1. YAuZn$_{11}$ (C2/m, No. 12): linear response in r2SCAN electron-phonon coupling λ in r2SCAN 0.45
2. Sm$_3$Ga$_2$Sn$_3$ (Cmcm, No. 63): linear response in r2SCAN electron-phonon coupling λ in r2SCAN 0.30
3. Ni$_3$PtSi$_4$ (P2$_1$/m, No. 11): linear response in r2SCAN electron-phonon coupling λ in r2SCAN 0.29
4. Sr$_3$Sn$_5$ (Cmcm, No. 63): linear response in r2SCAN electron-phonon coupling λ in r2SCAN 0.54
5. Ti$_2$GaGe$_3$ (Amm2, No. 38): linear response in r2SCAN electron-phonon coupling λ in r2SCAN 0.22
6. NiZnGa (P6$_3$/mmc, No. 194): linear response in r2SCAN electron-phonon coupling λ in r2SCAN 0.32
7. Sn$_4$P$_3$ (R-3m, No. 166): linear response in r2SCAN electron-phonon coupling λ in r2SCAN 0.44
8. LaRh$_2$Si$_2$ (I4/mmm, No. 139): linear response in r2SCAN electron-phonon coupling λ in r2SCAN 0.43